{"formula": "NH₄In₂I₃", "sg": "P4̄2m", "xc": "DD-r2SCANH with spin-orbit coupling", "calculated band gap [eV]": 2.57}
{"formula": "KNaLi₁₂S₇", "sg": "P6̄", "xc": "HSE", "calculated band gap [eV]": 4.70}
{"formula": "KBF₄", "sg": "F4̄3m", "xc": "HSE", "calculated band gap [eV]": 9.41}
{"formula": "RhReAs₂Te₂", "sg": "P2₁2₁2", "xc": "HSE", "calculated band gap [eV]": 0.88}
{"formula": "ThZrF₈", "sg": "P4̄", "xc": "HSE", "calculated band gap [eV]": 8.03}
{"formula": "HgGa2Se2", "sg": "P-3m1", "xc": "r2SCAN+rVV10", "calculated band gap [eV]": 0.10}
{"formula": "Sr2MnZnSb2F2", "sg": "P-4m2", "xc": "HSE", "calculated band gap [eV]": 1.54}
{"formula": "Bi₂S₂BrCl", "sg": "P3m1", "xc": "HSE", "calculated band gap [eV]": 2.20}